Mo2SnC in P-6m2, on the lattice of Mo2GaC
functional: DFT (r2SCAN)
avg. NN distance r_NN: 2.304 Å
mean bond length between the Sn site and its 12 nearest neighbours: 2.847 Å

Ta2HfB6 in P6/mmm, no. 191, with the lattice vectors of Ta2NbB6
functional: DFT (r2SCAN)
avg. NN distance r_NN: 1.992 Å
mean bond length between the Hf site and its 12 nearest neighbours: 2.442 Å